Simulation summary

compound  symmetry  case  method  remark  surface energy [J/m²]
Ba-Pd-Ga compound Ba3Pd2Ga2  Immm  (100) face, 10.9 Å film  HSE12  doubtful: it includes the strain energy of another functional's geometry  0.55
strontium aluminum hydride SrAl2H2  P-3m1  (11-20) face, 13.5 Å film  DFT-HSE06  doubtful: it includes the strain energy of another functional's geometry  1.20
LaAgOSe  P4/nmm  (100) surface, 4.1 Å film  MACE-MPA-0 (machine-learned potential)  -  0.60
FePdSb4  P21/c  (010) surface, 9.5 Å film  DFT-HSE06  doubtful: it includes the strain energy of another functional's geometry  0.63
Ti-In-Ga compound Ti2InGa  P4/mmm  (110) face, 8.1 Å film  SevenNet-l3i5 (machine-learned potential)  -  1.17
Zr-Ir-Cu compound ZrIrCu  Cmcm  (100) face, 8.4 Å film  DFT (LDA)  doubtful: it includes the strain energy of another functional's geometry  2.55
tantalum iridium aluminum antimonide Ta2Ir2AlSb  I-42d  (110) face, 8.6 Å film  DFT-HSE06  doubtful: it includes the strain energy of another functional's geometry  2.45
Ge1 Sc5 Te4 (100)  I4/m  9.1 Å film  DFT-PBEsol  -  0.87
IrSbTe  P213  (001) surface, 9.6 Å film  vdW-DF-cx  doubtful: it includes the strain energy of another functional's geometry  1.30
Ni-Cu compound Ni3Cu4  C2/m  (100) face, 8.2 Å film  PET-OMat-S (machine-learned potential)  -  1.92
InAl2BAs4  R3m  (11-20) surface, 5.9 Å film  HSE12  doubtful: it includes the strain energy of another functional's geometry  0.51
Hf-Rh-Cu-Zn compound HfRhCuZn  F-43m  (110) face, 8.7 Å film  DFT-PBEsol  -  1.71
vanadium zinc nitride V2ZnN  R-3m  (11-20) face, 8.6 Å film  SG4  doubtful: it includes the strain energy of another functional's geometry  2.57
barium nickel zinc arsenide BaNiZnAs2  I-4m2  (100) face, 8.2 Å film  DFT-r2SCAN  -  0.69
Zr-Ag compound ZrAg4  I4/m  (110) face, 18.5 Å film  MEAM (force field)  -  1.12
Nb-Ru-Ni-Al compound NbRuNiAl  F-43m  (110) face, 4.3 Å film  DFT (LDA)  doubtful: it includes the strain energy of another functional's geometry  2.24